Task: estimate the HSEsol result for AgAu$_3$I$_4$ in #5.
Answer: calculated direct band gap 2.78 eV and theoretical density 7.50 g/cm3

Q: What does HSE06 hybrid DFT give for MgSb$_2$ in #14?
A: The calculated direct band gap is 1.22 eV.

Task: estimate the HSE06 hybrid DFT result for TeSe2 in R-3m.
Answer: calculated direct band gap 0.43 eV

Q: What does HSE06 hybrid DFT give for Ca7Ge4Cl28 in P-1?
A: The calculated direct band gap is 5.04 eV.

Task: estimate the HSE06 hybrid DFT result for Na3ScF6 in Ia-3.
Answer: calculated direct band gap 8.82 eV, theoretical density 2.68 g/cm3 and energy relative to competing phases -19 meV per atom
As measured, Na3ScF6 (β, P21/c) has a density of 2.87 g/cm³ (X-ray density, X-ray diffraction).

Task: estimate the r2SCAN meta-GGA result for Sr$_3$LaO$_4$ in #194.
Answer: calculated direct band gap 0.91 eV

Q: What does HSE06 hybrid DFT give for Cs4Mg3Br4Cl6 in Cmce?
A: The calculated direct band gap is 5.62 eV and the calculated E$_g$^SOC is 5.51 eV.

Q: What does HSE06+D3 give for NaHg2GaTe4 in I-42m?
A: The calculated direct band gap is 1.01 eV, the calculated E$_g$^SOC is 0.76 eV, the theoretical density is 6.36 g/cm3 and the energy relative to competing phases is 52 meV per atom.